Calculated properties

Within transition-state theory on optB88-vdW//r2SCAN+rVV10, (dimethylamino)trimethylsilane adsorbed on (101)-oriented α-cristobalite SiO₂ capped with 4.9 Cl atoms per nm² of surface (1.63 nm² cell) (remark: not checked against measurements) is found to have a log10 of the rate constant of molecular desorption in s⁻¹ (150 °C) of 10.9, a log10 of the rate constant of molecular desorption in s⁻¹ (250 °C) of 12.0 and a log10 of the rate constant of molecular desorption in s⁻¹ (350 °C) of 12.7. Within harmonic transition-state theory on RPBE//rev-vdW-DF2, the surface reaction AlH(CH₃)₂Cl_ads → Al(CH₃)₂Cl_ads + H_ads on RhAl(110), Al/Rh termination is found to have a log10 of the backward rate constant in s⁻¹ (300 °C, per site at unit coverages) of 12.8. Within HSE06 ΔSCF on r2SCAN geometries, a copper-for-gallium substitution (Cu_Ga) in CuAu-type In₀.₅Ga₀.₅As (In and Ga in alternate (001) planes (the real alloy is mostly random), charge -2, atom: As with 1 Cu at 2.39 Å, 1 Ga at 2.44 Å and 2 In at 2.59 Å, 2.4 Å from the defect) (remark: such values missed their lab check; one k-point can split like atoms by about 0.3 eV) is found to have a core-level As 3d binding-energy shift (relative to the perfect crystal) of -0.85 eV. the electron-impact fragmentation of V(OH)₂ gas into the positive ion V(OH)⁺ and the negative ion OH⁻ was studied in PBE0-D3(BJ)//ωB97X-D3(BJ) (remark: not checked against measurements), where its thermochemical threshold energy at 0 K equals 10.30 eV. Within ωB97M-V//ωB97X-D3(BJ), gaseous AsClBr2 (name: dibromochloroarsine) is found to have a change in the cation's energy on relaxing from the neutral's geometry of -0.37 eV and a change in the anion's energy on relaxing from the neutral's geometry of -1.46 eV. Within scalar-relativistic r2SCAN, a neutral Ti atom interacting with a neutral Kr atom in vacuum (lowest electronic state found, relative to the separate atoms) (remark: not checked against measurements) is found to have an interaction energy (0.25 Å apart) of 8474.8 eV, an interaction energy (0.3 Å apart) of 5550.9 eV, an interaction energy (0.35 Å apart) of 3858.7 eV, an interaction energy (0.4 Å apart) of 2668.2 eV, an interaction energy (0.45 Å apart) of 1874.7 eV and an interaction energy (0.5 Å apart) of 1360.4 eV. *CH₃N(CH)CH₂ → *CH₃N(CH)CH + *H over Mo(110) was studied in optB88-vdW//rev-vdW-DF2 (remark: the same calculation in rev-vdW-DF2 missed its lab check), where its activation barrier from the adsorbed reactant equals 0.56 eV. Within optB88-vdW//rev-vdW-DF2, CH₃CH(CH₂)CH₃ transfer from Al(CH₃CH(CH₂)CH₃)3F* to the Al-terminated Al₃Ta(110) surface to give Al(CH₃CH(CH₂)CH₃)2F* and CH₃CH(CH₂)CH₃* (remark: this method puts whole depositions too far uphill) is found to have a reaction energy (each species adsorbed separately) of -0.21 eV. Within PBE0-D3(BJ)//ωB97X-D3(BJ), the gas-phase reaction Si(CH3)3(N(CH3)2) + Si(OCH3)(OSiH3)3 → Si(CH3)3(OSi(OSiH3)3) + N(CH3)3 (second reactant: a molecular model of a methoxy group; surface modeled: silica) (remark: not checked against measurements) is found to have a reaction enthalpy at 298 K of -114.3 kJ/mol. Within LAK on r2SCAN geometries, a Ga atom (bonded to 5 O; 2.57 Å from the defect) at interstitial H (charge -1; as a hydroxyl; nearest metals Ga at 2.5 Å, Ga at 2.6 Å, Ga at 2.6 Å, Ga at 2.6 Å and In at 2.6 Å) in In-Ga-Zn oxide (amorphous, 1:2:1 metal atomic ratio) (remark: such values missed their lab check; a learned potential made the glass; metals trap two of the electrons, and in HSE06 such forms are almost never as stable as charge +1) is found to have a quadrupole coupling C_Q of ⁷¹Ga of -22.9 MHz. Within DLPNO-CCSD(T)/CBS//B3LYP-D4 plus ωB97M-V/SMD solvation with no outer waters and a literature proton hydration energy, the aqueous equilibrium C2H4O3 ⇌ C2H3O3⁻ + H⁺ (ligand, in any protonation state: glycolate) (remark: the same calculation in ωB97M-V/SMD missed its lab check; the method's mean absolute error on like measurements is 3.2 log units) is found to have a pKa at 25 °C of 5.9. Within HSE06-D3//r2SCAN+rVV10, SiF2 adsorbed on Si0.5Ge0.5(100)-(2×1), with one H on each dimer atom (coverage 0.82 per nm², reacted: its Si on 1 Ge and 1 Si, inserted into a surface bond, and in the surface 1 Ge-Si bond opened) (remark: not checked against measurements; one random arrangement of the alloy; other products may be lower) is found to have a reactive adsorption energy from the gas (negative if exothermic) of -2.01 eV.